DFT results

Formula & Symmetry & System & Method & Distance of the cobalt atom from its nominal lattice position [Å] \\
\hline
zinc blende aluminum phosphide & F$\bar{4}$3m & Co$_{\mathrm{Al}}$, charge -1, 3 unpaired electrons & r²SCAN & 0.00 \\
MgO & Fm-3m & Co on Mg's site, neutral, 3 unpaired electrons & r²SCAN & 0.00 \\